DFT results

- the reaction O2* → 2 O* on Ru(10-15) precovered with 5.9 C2H5 per nm², 1.35 nm² cell: optB88-vdW//rev-vdW-DF2 (remark: the same calculation in rev-vdW-DF2 missed its lab check on clean surfaces' barriers; it may split as it lands; the layer has a lower arrangement that the search missed; the layer rearranges into a higher form than its reference, and a lower one may exist; the search may have missed a lower arrangement of the layer) intrinsic activation energy of the surface step, from the adsorbed reactant 0.09 eV
- the reaction Rh(CH2CHCH2)* → Rh* + CH2CHCH2* on Rh(111) precovered with 11.9 O per nm², 1.01 nm² cell: optB88-vdW//rev-vdW-DF2 (remark: the same calculation in rev-vdW-DF2 missed its lab check on clean surfaces' barriers; the layer rearranges into a higher form than its reference, and a lower one may exist; the barrier may be too high, as the path starts above the reactants' lowest state) intrinsic activation energy of the surface step, from the adsorbed reactant 2.20 eV, activation barrier for the back reaction starting from separately adsorbed products 1.45 eV
- CH3NH2* → CH3* + NH2* on Mo(110): optB88-vdW//rev-vdW-DF2 (remark: the same calculation in rev-vdW-DF2 missed its lab check; a lower path, on which other bonds change too, may exist; probably too high; only an estimate, as no saddle converged) intrinsic activation energy of the surface step, from the adsorbed reactant 1.49 eV, transition-state energy relative to the gas-phase reactant 0.18 eV